First-principles data

formula; symmetry; method; result
EuGa2Se2S2; Cccm; r2SCAN+U; avg. spin mag. moment per Eu (own + induced) 6.98 μB
CuNiAlF6; P-31c; r2SCAN+U; avg. spin mag. moment per Ni (own + induced) 2 μB
Cs3TcF7; P4/mbm; r²SCAN; avg. spin mag. moment per Tc (own + induced) 3 μB
MnH2P2O7; C2/c; r2SCAN+U; avg. spin mag. moment per Mn (own + induced) 5 μB
Mg2CrNb2O8; C2/c; r2SCAN+U; avg. spin mag. moment per Cr (own + induced) 4 μB
RbMn(SO4)2; C2/m; r2SCAN+U; avg. spin mag. moment per Mn (own + induced) 4 μB
Gd2Si2O7; C2/m; r²SCAN; avg. spin mag. moment per Gd (own + induced) 7 μB
BiMnSe2Br; Pnma; r²SCAN; avg. spin mag. moment per Mn (own + induced) 4.94 μB
C8H16HgMnN12S8; I-4; r2SCAN+rVV10; avg. spin mag. moment per Mn (own + induced) 5 μB
CsGdZnSe3; Cmcm; r2SCAN+rVV10; avg. spin mag. moment per Gd (own + induced) 7 μB
EuNi6S8; R-3; r2SCAN+U; avg. spin mag. moment per Eu (own + induced) 5.02 μB
RbKTcCl6; P-31c; r2SCAN+rVV10; avg. spin mag. moment per Tc (own + induced) 3 μB